First-principles data

At the r2SCAN level, Li4Ta3NbO12 (R3) shows a theoretical density of 6.75 g/cm^3, a signed distance to the hull of all other phases (positive above) of 1 meV/atom and an energy of cohesion of 6.44 eV/atom. According to r2SCAN, La3Au4Al4 (Immm) has a theoretical density of 9.10 g/cm^3, a signed distance to the hull of all other phases (positive above) of 27 meV/atom, an energy of cohesion of 4.41 eV/atom and an electronic DOS g(E_F) of 0.66 per eV per atom. According to r2SCAN, SrFeSbO5 (C2/c) has a theoretical density of 5.23 g/cm^3, a signed distance to the hull of all other phases (positive above) of 16 meV/atom and an energy of cohesion of 5.02 eV/atom. At the r2SCAN+rVV10 level, BiCuTe2 (P3m1) shows a theoretical density of 7.53 g/cm^3, a signed distance to the hull of all other phases (positive above) of 42 meV/atom and an energy of cohesion of 3.07 eV/atom. According to r2SCAN, pyrite-type magnesium ditelluride has a theoretical density of 5.22 g/cm^3, a signed distance to the hull of all other phases (positive above) of -6 meV/atom and an energy of cohesion of 2.80 eV/atom. According to r2SCAN+rVV10, HfZrTc2 (Fm-3m) has a theoretical density of 11.22 g/cm^3, a signed distance to the hull of all other phases (positive above) of 0 meV/atom, an energy of cohesion of 6.94 eV/atom and an electronic DOS g(E_F) of 0.80 per eV per atom. According to HSEsol, Cu12Nb3AsTe16 (I-43m) has a theoretical density of 6.22 g/cm^3 and a signed distance to the hull of all other phases (positive above) of 51 meV/atom. According to r2SCAN, hcp platinum (ISPIN = 1) has a theoretical density of 21.02 g/cm^3, an energy of cohesion of 5.62 eV/atom and an electronic DOS g(E_F) of 1.564 per eV per atom. When Pt (Fm-3m) is measured, the cohesive energy is 5.84 eV per atom (tabulated as surface binding energy, taken equal to cohesive energy). When Pt (native platinum, Fm-3m) is measured, the density is 21.45 g/cm³. According to PBEsol, La2Ir2O7 (Fd-3m) has a theoretical density of 9.07 g/cm^3, a signed distance to the hull of all other phases (positive above) of 21 meV/atom and an electronic DOS g(E_F) of 0.51 per eV per atom. At the r2SCAN+rVV10 level, In15RhSe16S8 (P1) shows a theoretical density of 4.36 g/cm^3, a signed distance to the hull of all other phases (positive above) of 136 meV/atom and an energy of cohesion of 3.40 eV/atom. At the r2SCAN+U level, Al2CrF9 (P-3m1) shows a theoretical density of 3.11 g/cm^3 and a signed distance to the hull of all other phases (positive above) of 25 meV/atom. According to r2SCAN, Zn16MnHf15O48 (R3) has a theoretical density of 8.16 g/cm^3, a signed distance to the hull of all other phases (positive above) of 75 meV/atom and an energy of cohesion of 6.03 eV/atom.